Calculated properties

1. Cs2MnCl4 (C2/m), Sb substituting for Mn, 1 in 4: GGA-PBEsol total magnetization of the cell 4.001 Bohr magnetons, maximum local spin moment 4.357 Bohr magnetons
2. VFe4Al3 (P4/mmm), Co-on-Fe substitution (Co(Fe)) (14-fold site), 1 in 16: GGA-PBEsol (remark: doubtful) total magnetization of the cell 4.901 Bohr magnetons